Simulation summary

r²SCAN+rVV10 on rev-vdW-DF2 geometries run on bare (110)-oriented molybdenum surface, ordered monolayer of the carboxylic acid C11H5F17O2 (R-COOH → RCOO* + ½ H2, R = 1H,1H,2H,2H-perfluorodecyl) (remark: this kind of calculation missed its lab check; at one density or more, a carboxylate has bent over, and binds through its carbon too) finished: surface coverage that minimizes the energy per molecule (out of 2.38, 2.86 and 3.58) = 2.38 molecules/nm²
r²SCAN ΔSCF on r²SCAN+rVV10 geometries run on silanol-terminated SiO₂ (α-cristobalite, (101) face) with 4.9 single ≡Si–OH sites per nm², Zr atom (in C6H17N2OZr; bonded to 2 N and O, and to 2 O of the surface) of the adsorbed product of the step O-Zr(NEtMe)3* + H2O → O-Zr(NEtMe)2(OH)* + HNEtMe (earlier: Zr(NEtMe)4 binds at O-H and loses NEtMe as HNEtMe), θ = 0.61 nm⁻² (remark: its lab check passed, but had no case like this; its calibration, in a metal, may not carry over; the product may have lower forms; less sure for a transition metal in a compound) finished: Zr 3d5/2 core-electron binding energy (CEBE) from the adsorbate-free substrate's vacuum level on a scale anchored to one measured line = 186.31 eV
r²SCAN + T-matrix and Boltzmann transport run on β-silicon nitride, Fe-on-Si substitution, orientation-averaged, defect charge -2, spin moment 4 μB, concentration 1·10²⁰ cm⁻³, neglecting scattering by free electrons and holes (remark: this method missed its lab check on dopants that give free carriers; leaves out scattering by the defect's spin or reorientation; may not be converged in the phonon mesh; this method makes the pure crystal's conductivity far too high) finished: phonon thermal conductivity at 300 K with the defect's mass mismatch but unchanged force constants = 151 W m⁻¹ K⁻¹
B2GP-PLYP-D3(BJ)//ωB97X-D3(BJ) run on gas-phase DEA reaction MoO₂Cl₂(AsH₃) + e⁻ → MoOCl₂(AsH₃)⁻ + O (remark: not checked against measurements) finished: minimum energy thermochemically required for the reaction at 0 K = 4.18 eV
PBE0-D3(BJ) run on gas-phase reaction GaI3 + H2O → GaI2(OH) + HI finished: imaginary frequency of the transition state (absolute value) = 165 1/cm, O···H separation in the TS structure for the bond undergoing scission = 1.768 Å, Ga···I separation in the TS structure for the bond undergoing scission = 3.069 Å, internuclear distance of the partially formed I-H bond in the activated complex = 1.667 Å, internuclear distance of the partially formed Ga-O bond in the activated complex = 1.817 Å
LAK with a full core hole on r²SCAN geometries run on a-InGaZnO₄ (cooling rate 3 K/ps), O atom (of a hydroxyl; neighbours In at 2.19 Å (which has 6 O), In at 2.20 Å (5 O), In at 2.29 Å (5 O); H at 0.997 Å; 1.0 Å from the defect) at interstitial H (charge +1; as a hydroxyl; nearest metals In at 2.5 Å, In at 2.7 Å, In at 2.7 Å, Zn at 2.7 Å and Ga at 2.7 Å), 1 eV broadening applied, energy calibrant: measured ZnO peak (remark: such values missed their lab check; a learned potential made the glass) finished: O K-edge onset energy (σ = 0.25 Mb) = 533.70 eV, spectral centroid Ec of the oxygen K-edge absorption in the range 528 to 548 eV = 539.32 eV, 1st peak energy in O K-XANES (of 2 peaks) = 536.3 eV, energy of the 2nd of 2 peaks in the O K-edge XANES = 538.9 eV
scalar-relativistic r²SCAN run on an isolated pair of neutral O and Cr atoms, lowest electronic state found, positive if the Cr end is positive finished: dipole moment at R = 0.4 Å = -0.29 D, dipole moment at R = 0.45 Å = -0.90 D, dipole moment at R = 0.5 Å = -0.41 D, dipole moment at R = 0.6 Å = -2.14 D, dipole moment at R = 0.7 Å = -3.15 D, dipole moment at R = 0.8 Å = -3.31 D
HISS + transition-state theory with a kT/h prefactor run on a Ga dangling bond (backed by two As and one O) near the interface of Al2O3 on Ga-terminated GaAs(001), 0.5 Å into the GaAs from interface 2, the lower cation-terminated (001) face of GaAs against Al2O3, total charge 0, reaction: Ga• + H2 → Ga-H + H (remark: one path at one site in one model; the released atom ends up bonded, not free; not checked against measurements) finished: log10(k_forward [s⁻¹]), ZPE included, at 125 °C = 6.1, log10(k_forward [s⁻¹]), ZPE included, at 400 °C = 9.1, log10 k_−1 (k_−1 in s⁻¹, reverse step, ZPE-corrected) at 125 °C = 4.5, log10 k_−1 (k_−1 in s⁻¹, reverse step, ZPE-corrected) at 400 °C = 8.2
HSE06 on r²SCAN+rVV10 geometries run on tetragonal (P42/nmc) HfO2 with Si on 3.12% of the cation sites, stress-free, one quasi-random Hf31SiO64 cell (remark: the same calculation in r2SCAN+rVV10 missed its lab check) finished: ΔE relative to the polar Pca2_1 phase = 25.5 meV per formula unit
DFT-PBEsol run on the asymmetric 22° grain boundary (10 -9 -1 7)/(5 -11 6 7) in hcp Ru (remark: not checked against measurements) finished: interfacial energy of the grain boundary = 2.15 J/m^2
ωB97M-V//ωB97X-D3(BJ) run on fragmentation of gaseous FeBr⁺ to Fe⁺ and neutral Br (remark: not checked against measurements; includes a large, rough spin-orbit shift; a ground state's spin is unsure) finished: energy of dissociation at 0 K = 3.02 eV
DD-RSH-CAM run on cubic scandium oxide, W-on-Sc substitution, Wyckoff 8a site, 6-fold coordinated by O, mean neighbour distance 2.12 Å (remark: spin-orbit coupling matters here, and is left out; less sure for a partly filled d or f shell; the host's gap may be too wide) finished: (2+/3+) thermodynamic transition level above the valence band edge = 3.30 eV, (2+/3+) thermodynamic transition level below the conduction band edge = 3.97 eV, (+/2+) thermodynamic transition level above the valence band edge = 4.11 eV, (+/2+) thermodynamic transition level below the conduction band edge = 3.17 eV, (0/+) thermodynamic transition level above the valence band edge = 4.72 eV, (0/+) thermodynamic transition level below the conduction band edge = 2.55 eV
r²SCAN+rVV10 run on free-standing HfO₂ slab (parent phase: tetragonal P42/nmc, orientation: (101), cation layers: 5), hkl in the 3.6 × 3.6 × 5.2 Å cell setting, 1 HF/45 Å² adsorbed on each face (remark: not checked against measurements; sensitive to the arrangement of H) finished: absolute value of the vacuum-level discontinuity across the film = 0.00 eV, ionization energy shift with respect to the bare film (referenced to the bulk band edge, average of both faces) = 0.19 eV
PBE0-D3(BJ)//ωB97X-D3(BJ) run on gas-phase ion-pair dissociation e⁻ + RhI(CO)₃ → Rh(CO)₃⁺ + I⁻ + e⁻ (remark: not checked against measurements) finished: minimum energy thermochemically required for the reaction at 0 K = 7.27 eV
r²SCAN-D4//ωB97X-D3(BJ) run on gas-phase dissociative electron attachment e⁻ + FeCp(NH2) → FeCp⁻ + NH2 (remark: not checked against measurements) finished: minimum energy thermochemically required for the reaction at 0 K = 2.71 eV
DFT-HSE06 run on monoclinic gallium oxide, N-on-O substitution complexed with an O vacancy, charge 0, spin 1/2, on the O site with 3 Ga at a mean 1.91 Å and the O site with 4 Ga at a mean 2.01 Å, about Cs symmetry, nucleus: O with 3 Ga at 1.84 to 1.95 Å, 3.25 Å from the atom with the most spin, mean of 2 alike (remark: this charge is never the stable one) finished: principal component of A(¹⁷O) with the smallest absolute value = -11.3 MHz, ¹⁷O A-tensor eigenvalue of intermediate magnitude = -11.4 MHz, largest-magnitude principal value of the ¹⁷O hyperfine tensor = -17.0 MHz, core contribution to the ¹⁷O Fermi contact term = 1.17 MHz